Computed values

Compound & Method & Remark & Standard deviation across sites adjoining voids of the lowest barrier height ΔE‡ for one-step conversion of H$_2$ to M–H plus hydroxyl (net charge 0) [eV] & Spread (1σ) over sites adjacent to voids in the lowest barrier for an elementary H$_2$ diffusion step at charge 0 [eV] \\
\hline
an interstitial H2 molecule in amorphous In-Ga-Zn oxide (In:Ga:Zn = 5:1:3) & HSE & a learned potential made the glass; not checked against measurements & 0.17 & 0.64 \\